Computed values

| compound | case | theory | remark | result |
|---|---|---|---|---|
| H–Si(100)(2×1) with one Si–H bond per dimer atom | band of the antisymmetric deformation of CH3 bonded to O (mixed with the antisymmetric deformation of CH3 bonded to C; umbrella of CH3 bonded to O; 2 modes per cell) at the reacting site after the step Si-H* + Hf(MeCp)2Me(OMe) → Si-Hf(MeCp)2(OMe)* + CH4, 1.2 nm² supercell | r2SCAN+rVV10 | not checked against measurements; the product may have lower forms | infrared band strength per cell for out-of-plane polarisation 0.6 km/mol |
| (101) surface of α-cristobalite SiO2 with 4.9 Q³ silanols/nm² | band of the symmetric C-H stretch of CH3 bonded to Si (3 modes per cell) at the reacting site before the step O-SiMe3* + [AlMe2(OiPr)]2 → O-Al2Me3(OiPr)2* + SiMe4 (earlier: SiMe3(NMe2) binds at O-H and loses NMe2 as HNMe2), 1.6 nm² supercell | DFT-PBEsol | not checked against measurements | infrared band strength per cell for out-of-plane polarisation 1.6 km/mol |
| (0001)-oriented β-Si3N4 with 6.0 NH2 and 6.0 NH surface species per nm² | band of the free N-H stretch of hydrogen-bonded NH2 bonded to Hf and Si (one mode per cell) at the reacting site after the step N-H* + HfBr4 → N-HfBr3* + HBr, 1.5 nm² supercell | rev-vdW-DF2 | not checked against measurements; the product may have lower forms | infrared band strength per cell for out-of-plane polarisation 9.4 km/mol |
| bare Ru(0001) | band of the symmetric N-C stretch of CH3 bonded to N (one mode per cell) at the reacting site before the step NMe2* → MeN=CH2* + H* (earlier: NMe2 is adsorbed alone), 1.0 nm² cell | DFT-PBEsol | not checked against measurements | infrared band strength per cell for out-of-plane polarisation 3.8 km/mol |
| clean Rh(111) | band of the rock of CH3 bonded to C (mixed with the twist of CH2 bonded to C and Rh; the 4th highest in wavenumber of 4 such; one mode per cell) at the reacting site after the step ZnEt2 → ZnEt* + Et*, 1.0 nm² supercell | DFT-PBEsol | not checked against measurements; the product may have lower forms | infrared band strength per cell for out-of-plane polarisation 0.1 km/mol |
| hydroxylated α-Al2O3(0001) with a bridging OH density of 15.3 nm⁻² | band of the Al-O stretch of O bonded to two Al and Ru (mixed with the Ru-O stretch of O bonded to two Al and Ru; one mode per cell) at the reacting site after the step O-H* + RuCp2 → O-Ru(C5H5)* + CpH, 1.4 nm² supercell | r2SCAN+rVV10 | not checked against measurements; the product may have lower forms | infrared band strength per cell for out-of-plane polarisation 35 km/mol |
| hydroxylated monoclinic HfO2(-111), with 2.3 terminal OH and 2.3 bridging OH per nm² | band of the O-H stretch of OH bonded to Hf (one mode per cell) at the reacting site before the step O-H* + Si(nPr)Cl3 → O-Si(nPr)Cl2* + HCl, 1.3 nm² cell | r2SCAN+rVV10 | not checked against measurements | infrared band strength per cell for out-of-plane polarisation 13 km/mol |
| bare Ir(111) | band of the antisymmetric C-H stretch of CH3 bonded to Ir (2 modes per cell) at the reacting site before the step Me* → CH2* + H* (earlier: Me is adsorbed alone), 1.0 nm² cell | r2SCAN+rVV10 | not checked against measurements | infrared band strength per cell for out-of-plane polarisation 0.0 km/mol |
| ZrO2(-111) (monoclinic, hydroxylated, 4.5 bridging OH/nm²) | band of the O-H stretch of OH bonded to Hf and two Zr (one mode per cell) at the reacting site after the step O-H* + O-HfCl3* → (O)2HfCl2* + HCl (earlier: HfCl4 binds at O-H and loses Cl as HCl), 1.3 nm² supercell | r2SCAN+rVV10 | not checked against measurements; the product may have lower forms | infrared band strength per cell for out-of-plane polarisation 8.1 km/mol |
| amorphous InGaZnO4 with 6.9 OH per nm² | band of the O-H stretch of OH bonded to Ga and In (one mode per cell) at the reacting site after the step O-SiH2(NHtBu)* + H2O → O-SiH2(OH)* + tBuNH2 (earlier: SiH2(NHtBu)2 binds at O-H and loses NHtBu as tBuNH2), 1.2 nm² cell | DFT-PBEsol | not checked against measurements; one small patch, and a learned potential made the glass; the product may have lower forms | infrared band strength per cell for out-of-plane polarisation 16 km/mol |
| H-terminated Si0.5Ge0.5(100)-(2×1) (one H per dimer atom) | band of the symmetric Hf-N stretch of N bonded to two C and Hf (mixed with the rock of CH3 bonded to N; symmetric N-C stretch of CH3 bonded to N; one mode per cell) at the reacting site after the step Si-H* + Hf(NMe2)4 → Si-Hf(NMe2)3* + HNMe2, 1.2 nm² supercell | DFT-PBEsol | not checked against measurements; one random arrangement of the alloy; the product may have lower forms; rough, from few k-points | IR intensity per cell summed over both in-plane directions 0.6 km/mol |
| Ge(100)-(2×1), with one OH and one H on each dimer, and every OH on the same side of the row | band of the antisymmetric N-C stretch of CH3 bonded to N (3 modes per cell) at the reacting site after the step O-H* + Hf(NMe2)4 → O-Hf(NMe2)3* + HNMe2, 1.3 nm² cell | rev-vdW-DF2 | not checked against measurements; the product may have lower forms | infrared band strength per cell for out-of-plane polarisation 53 km/mol |
| hydroxylated h-La2O3(0001) (10.0 OH nm⁻²) | band of the bend of OH bonded to three La (mixed with the antisymmetric La-O stretch of O bonded to Hf and three La; skeletal bend at La bonded to eight O; the 4th highest in wavenumber of 4 such; one mode per cell) at the reacting site before the step O-H* + O-HfCl3* → (O)2HfCl2* + HCl (earlier: HfCl4 binds at O-H and loses Cl as HCl), 1.2 nm² supercell | rev-vdW-DF2 | not checked against measurements; one of several forms of this termination; less sure, as it couples to atoms that were held | infrared band strength per cell for out-of-plane polarisation 0.4 km/mol |